Computed values

r2SCANh gives V2SbO6 (P42/mnm) an enthalpy of formation of -2.34 eV atom⁻¹.
r2SCAN+rVV10 gives Cd33Br64 (R-3) an enthalpy of formation of -0.94 eV atom⁻¹.
r²SCAN predicts that YScO3 (P63/mmc) has an enthalpy of formation of -3.83 eV atom⁻¹.
r2SCANh gives Cs2KCr3H12 (Pmna) an enthalpy of formation of -0.18 eV atom⁻¹.
r²SCAN predicts that Cu3InO6 (C2/m) has an enthalpy of formation of -0.90 eV atom⁻¹.
r2SCAN+U predicts that Mn4GaGeW2O12 (P-1) has an enthalpy of formation of -2.00 eV atom⁻¹.
r²SCAN predicts that MgB2C (Amm2) has an enthalpy of formation of -0.07 eV atom⁻¹.
r²SCAN predicts that Rb2HfIrO6 (Fm-3m) has an enthalpy of formation of -1.99 eV atom⁻¹.
r2SCAN+rVV10 predicts that 3R-CaGe2 has an enthalpy of formation of -0.57 eV atom⁻¹.
r2SCAN+rVV10 predicts that CoGaTaS5 (P-3m1) has an enthalpy of formation of -0.79 eV atom⁻¹.
r²SCAN predicts that SrTiO3 (C2/c) has an enthalpy of formation of -3.34 eV atom⁻¹. When SrTiO3 (Pm-3m) is measured, the formation enthalpy is -1672.4 kJ/mol (298 K).
r2SCAN+U predicts that BaCuFeF6 (P21/c) has an enthalpy of formation of -2.86 eV atom⁻¹.
r²SCAN gives GaZr3N5 (Pbam) an enthalpy of formation of -1.47 eV atom⁻¹.
r²SCAN gives NaZnBi6 (R3m) an enthalpy of formation of -0.08 eV atom⁻¹.
HSE predicts that AlOF (Pnma) has an enthalpy of formation of -3.33 eV atom⁻¹.
r²SCAN predicts that TaWRe (I4mm) has an enthalpy of formation of -0.22 eV atom⁻¹.
r²SCAN predicts that Co2CuGe3 (Cmmm) has an enthalpy of formation of 0.05 eV atom⁻¹.
r²SCAN predicts that Ba2SnMo2N4 (P4/mnc) has an enthalpy of formation of -0.80 eV atom⁻¹.
r2SCAN+D4 predicts that S6O18 (R-3) has an enthalpy of formation of -1.13 eV atom⁻¹. In experiments on SO3 (beta, P21/c), the formation enthalpy is -454.51 kJ/mol, or -1.1777 eV/atom.
r²SCAN gives WFe (Pm-3m) an enthalpy of formation of 0.24 eV atom⁻¹.
r²SCAN predicts that Zn3ScN3 (R3m) has an enthalpy of formation of -0.65 eV atom⁻¹.
r²SCAN gives ordered Ba0.6Ca0.4O (Cm) an enthalpy of formation of -2.85 eV atom⁻¹.
r2SCAN+rVV10 predicts that Ga2Te (C2/m) has an enthalpy of formation of -0.25 eV atom⁻¹.
r2SCAN+rVV10 gives Rh2OS2 (P2/c) an enthalpy of formation of -0.65 eV atom⁻¹.